Calculated properties

HSE06 on r2SCAN geometries run on amorphous InGaZnO_x (In/Ga/Zn molar ratio 2/1/1), O atom (bonded to 3 In and 1 Ga; 2.96 Å from the defect) at interstitial H (charge -1; as H on metal; nearest metals In at 1.7 Å, In at 2.1 Å, Zn at 2.5 Å, In at 3.2 Å and In at 3.4 Å) (remark: such values missed their lab check; a learned potential made the glass; usually not the lowest form at this charge; includes a lasting rearrangement of the glass) finished: C_Q(¹⁷O) = 2.43 MHz
r²SCAN run on polar orthorhombic (Pca21) ZrO₂ with Y on 12.5% of the cation sites and W on 6.25% of the cation sites, stress-free, one quasi-random Zr26Y4W2O64 cell, single domain, axis 1 the long one and 3 along the polarization as counted from fluorite (remark: not checked against measurements) finished: elastic constant C44 = 78 GPa, elastic constant C55 = 66 GPa, elastic constant C66 = 100 GPa
PBEsol ΔSCF on r2SCAN+rVV10 geometries run on clean W(110) surface, O atom (bonded to 3 W of the surface) of adsorbed atomic O, coverage 0.88 per nm² (remark: its lab check passed, but had no case like this) finished: oxygen 1s electron binding energy below the Fermi level after calibration against a single experimental peak = 530.80 eV
DD-PBE0 on HSE06 geometries run on GaN, Sb_Ga, charge +1, spin 1/2, about C3v symmetry, nucleus: Sb with 4 N at 2.07 to 2.12 Å, part of the defect, 2.12 Å from the atom with the most spin finished: ¹²¹Sb nuclear quadrupole coupling constant = -11.8 MHz, net unpaired spin inside the atomic Voronoi polyhedron = 0.193 electrons